NiGaO₃ (P1̄) | HSE06 hybrid DFT | phonon MFP at 50% of cumulative κ_L at 300 K from the HSE06 Boltzmann transport equation 53.3 nm | fractional four-phonon scattering rate Γ_4/Γ_tot of heat-carrying phonons at 300 K from the HSE06 Boltzmann transport equation (BTE) 4.0 %
GdCuO₂ (I4₁/amd) | HSE06 hybrid DFT | phonon MFP at 50% of cumulative κ_L at 300 K from the HSE06 Boltzmann transport equation 77.0 nm | fractional four-phonon scattering rate Γ_4/Γ_tot of heat-carrying phonons at 300 K from the HSE06 Boltzmann transport equation (BTE) 8.9 %
Ba3LaLu2ScO9 (R3) | HSE06 hybrid DFT | phonon MFP at 50% of cumulative κ_L at 300 K from the HSE06 Boltzmann transport equation 35.2 nm | isotropic average of κ_l at 300 K in the absence of isotopic disorder (HSE06 Boltzmann transport calculation) 1.85 W/m·K | fractional four-phonon scattering rate Γ_4/Γ_tot of heat-carrying phonons at 300 K from the HSE06 Boltzmann transport equation (BTE) 17.0 %
MgVO₃ (Cmcm) | HSE06 hybrid DFT | phonon MFP at 50% of cumulative κ_L at 300 K from the HSE06 Boltzmann transport equation 80.3 nm | fractional four-phonon scattering rate Γ_4/Γ_tot of heat-carrying phonons at 300 K from the HSE06 Boltzmann transport equation (BTE) 20.0 %